Compound & Symmetry & Case & Theory & Remark & E$_{surf}$ [J m-2] \\
\hline
Ta2Rh & I4/mcm & (101) surface, 11.9 Å film & DFT-PBEsol & - & 2.80 \\
Ba$_2$Ag$_3$Se$_2$S$_2$ & I4/mmm & (100) surface, 7.1 Å film & hybrid DFT (HSE06) & doubtful: it includes the strain energy of another functional's geometry & 0.41 \\
MnFe$_2$Ni & P3m1 & (11-20) surface, 3.7 Å film & hybrid DFT (HSE06) & doubtful: it includes the strain energy of another functional's geometry & 1.36 \\
La8PdSn2 & C2/m & (001) surface, 6.4 Å film & DFT-PBEsol & - & 0.90 \\